Computed values

r2SCAN run on Au3SBr [Pmma] finished: clamped-ion permittivity ε_∞ computed with the r2SCAN functional = 7.15
r2SCAN run on monoclinic Al5 Be4 In3 S16 [#6] finished: clamped-ion permittivity ε_∞ computed with the r2SCAN functional = 6.16
r2SCAN run on defect chalcopyrite HgGa2Te4 [I-4] finished: clamped-ion permittivity ε_∞ computed with the r2SCAN functional = 9.92
r2SCAN run on tetragonal Cd1 F1 Na1 O1 [#129] finished: clamped-ion permittivity ε_∞ computed with the r2SCAN functional = 3.48
r2SCAN run on tetragonal Ba1 Cu1 F1 Se1 [#129] finished: clamped-ion permittivity ε_∞ computed with the r2SCAN functional = 5.42
r2SCAN run on trigonal potassium hexafluorostannate(IV) (K₂SnF₆) [#164] finished: clamped-ion permittivity ε_∞ computed with the r2SCAN functional = 2.06
r2SCAN run on monoclinic stannous bromide (SnBr₂) [#12] finished: clamped-ion permittivity ε_∞ computed with the r2SCAN functional = 5.78
r2SCAN run on rorisite (calcium chloride fluoride) [#129] finished: clamped-ion permittivity ε_∞ computed with the r2SCAN functional = 2.89